Calculated properties

| compound | case | theory | remark | result |
|---|---|---|---|---|
| clean (0001) facet of α-phase Al2O3 | ordered monolayer of the thiol C11H25NS (R-SH → RS* + H*, R = 11-aminoundecyl, H* on a surface anion) | r2SCAN+rVV10 on rev-vdW-DF2 geometries | this kind of calculation missed its lab check | packing density with the lowest energy per molecule (out of 2.56, 3.41 and 5.11) 3.41 molecules/nm² |
| bare Mo(110) surface | ordered monolayer of the phosphonic acid C10H6F17O3P (R-PO(OH)2 → RPO3* + H2, R = 1H,1H,2H,2H-perfluorodecyl) | r2SCAN+rVV10 on rev-vdW-DF2 geometries | this kind of calculation missed its lab check | packing density with the lowest energy per molecule (out of 2.38, 2.86 and 3.58) 3.58 molecules/nm² |
| Si(111) with every atop Si site capped by one H atom | ordered monolayer of the alkene C6H12 (Si-H* + R-CH=CH2 → Si-CH2CH2R*, R = butyl) | r2SCAN+rVV10 on rev-vdW-DF2 geometries | this kind of calculation missed its lab check | packing density with the lowest energy per molecule (out of 3.13, 3.91 and 5.21) 3.91 molecules/nm² |
| bare Ag(111) surface | ordered monolayer of the phosphonic acid C18H39O3P (R-PO(OH)2 → RPO3H* + ½ H2, R = octadecyl) | BEEF-vdW on rev-vdW-DF2 geometries | this kind of calculation missed its lab check | packing density with the lowest energy per molecule (out of 3.47, 3.97 and 4.63) 3.47 molecules/nm² |
| bare Cu(111) surface | ordered monolayer of the alkyne C10H18 (R-C≡CH → RCC* + ½ H2, R = octyl) | rev-vdW-DF2 | this kind of calculation missed its lab check | packing density with the lowest energy per molecule (out of 3.64, 4.55 and 5.21) 3.64 molecules/nm² |
| bare W(110) surface | ordered monolayer of the amine C12H27N (R-NH2 → RNH2*, R = dodecyl) | rev-vdW-DF2 | this kind of calculation missed its lab check | packing density with the lowest energy per molecule (out of 3.54, 4.04 and 4.72) 3.54 molecules/nm² |
| bare (111) surface of Cu2O | ordered monolayer of the carboxylic acid C12H22O2 (R-COOH → RCOO* + H*, R = undec-10-enyl, H* on a surface anion) | rev-vdW-DF2 | this kind of calculation missed its lab check; a non-stoichiometric surface may be more stable; at one density or more, not every molecule is bonded to the surface; at one density or more, protons moved, so the layer isn't quite the equation's product; at one density or more, includes a rearrangement of the surface | packing density with the lowest energy per molecule (out of 3.23 and 4.84) 3.23 molecules/nm² |
| bare (-111)-oriented monoclinic HfO2 surface | ordered monolayer of the phosphonic acid C10H6F17O3P (R-PO(OH)2 → RPO3H* + H*, R = 1H,1H,2H,2H-perfluorodecyl, H* on a surface anion) | rev-vdW-DF2 | this kind of calculation missed its lab check; at one density or more, protons moved, so the layer isn't quite the equation's product | packing density with the lowest energy per molecule (out of 2.29 and 3.44) 2.29 molecules/nm² |
| bare Co(0001) | ordered monolayer of the phosphonic acid C6H7O3P (R-PO(OH)2 → RPO3* + H2, R = phenyl) | BEEF-vdW on rev-vdW-DF2 geometries | this kind of calculation missed its lab check | packing density with the lowest energy per molecule (out of 3.17, 3.81 and 4.76) 4.76 molecules/nm² |
| bare Pt(111) surface | ordered monolayer of the thiol C4H10S (R-SH → RS* + ½ H2, R = butyl) | rev-vdW-DF2 | this kind of calculation missed its lab check | packing density with the lowest energy per molecule (out of 3.75, 4.28 and 5) 3.75 molecules/nm² |
| bare (001)-oriented monoclinic WO3 surface | ordered monolayer of the thiol C4H10S (R-SH → RS* + H*, R = butyl, H* on a surface anion) | optB88-vdW on rev-vdW-DF2 geometries | this kind of calculation missed its lab check; at one density or more, protons moved, so the layer isn't quite the equation's product | packing density with the lowest energy per molecule (out of 1.84 and 3.69) 3.69 molecules/nm² |
| bare Ru(0001) surface | ordered monolayer of the thiol C8H18S (R-SH → RS* + ½ H2, R = octyl) | optB88-vdW on rev-vdW-DF2 geometries | this kind of calculation missed its lab check | packing density with the lowest energy per molecule (out of 3.97, 4.54 and 5.29) 4.54 molecules/nm² |
| bare Au(111) surface | ordered monolayer of the thiol C12H26S (R-SH → RS* + ½ H2, R = dodecyl) | r2SCAN+rVV10 on rev-vdW-DF2 geometries | this kind of calculation missed its lab check; without the metal adatoms that real thiolates bind; without the herringbone reconstruction | packing density with the lowest energy per molecule (out of 3.92, 4.58 and 5.49) 4.58 molecules/nm² |
| bare (-111)-oriented monoclinic ZrO2 surface | ordered monolayer of the sulfonic acid C12H26O3S (R-SO3H → RSO3* + H*, R = dodecyl, H* on a surface anion) | rev-vdW-DF2 | this kind of calculation missed its lab check | packing density with the lowest energy per molecule (out of 2.25 and 4.51) 2.25 molecules/nm² |
| bare (10-10) surface of AlN | ordered monolayer of the thiol C18H38S (R-SH → RS* + H*, R = octadecyl, H* on a surface anion) | r2SCAN+rVV10 on rev-vdW-DF2 geometries | this kind of calculation missed its lab check | packing density with the lowest energy per molecule (out of 2.59, 3.24 and 4.32) 2.59 molecules/nm² |
| β-phase Si3N4(0001) (areal densities: OH 6.0 nm⁻², NH 6.0 nm⁻²) | ordered monolayer of the silanetriol C8H20O3Si (O-H* + R-Si(OH)3 → O-Si(OH)2R* + H2O, R = octyl) | optB88-vdW on rev-vdW-DF2 geometries | this kind of calculation missed its lab check; the silanes aren't cross-linked | packing density with the lowest energy per molecule (out of 2 and 4) 2.00 molecules/nm² |